Q: What does rev-vdW-DF2 give for Cu(P(CH3)3) adsorbed on Al-terminated θ-CuAl2(001) precovered with 10.9 Al per nm² (1.83 nm² cell) (remark: this method missed its lab check on clean surfaces)?
A: The formation energy relative to Cu(s), CH4(g), PH3(g) and H2(g) is -0.42 eV.

Task: estimate the ωB97M-V/SMD//B3LYP-D4 with 12 explicit outer waters result for [WOF(OH)3]⁻(aq) (trigonal bipyramidal, doublet).
Answer: total IAO charge on the outer water molecules -0.28 e

Q: What does RPBE give for an isolated W adatom on Mo(110) with 25% Zr in the top layer (remark: the same calculation in r2SCAN+rVV10 missed its lab check on metal adatoms; the added element's arrangement is assumed)?
A: The adsorption energy relative to the free atom (negative = bound) is -6.190 eV.

Q: What does r2SCAN give for a Zn atom (neighbours O at 1.91 and 1.93 Å; H at 1.64 Å; nearest metal Zn at 2.57 Å; 1.64 Å from the defect) at an O vacancy with one H 2.9 Å away (charge -1; as H on metal; the missing O was bonded to 4 Zn; the metals nearest to the vacant site are Zn at 1.1 Å, Zn at 1.6 Å, Zn at 2.2 Å, Zn at 3.2 Å and Zn at 3.3 Å) in amorphous In-Ga-Zn-O (In:Ga:Zn = 1:1:4) (remark: such values missed their lab check; a learned potential made the glass; metals trap two of the electrons, and in HSE06 such forms are almost never as stable as charge +1; includes a lasting rearrangement of the glass)?
A: The ⁶⁷Zn quadrupole coupling constant (C_Q) is 33.2 MHz and the electric field gradient asymmetry parameter is 0.06.